Computed values

According to PET-OMAD-S (machine-learned potential), tetragonal Zr₂TiGe₂ [P4/mbm] has a shear modulus (Hill average) of 66.47 GPa, a Young's modulus (Hill average) of 168.6 GPa, an elastic constant C11 of 196.9 GPa, an elastic constant C12 of 84.18 GPa, an elastic constant C13 of 90.16 GPa and an elastic constant C33 of 168.5 GPa.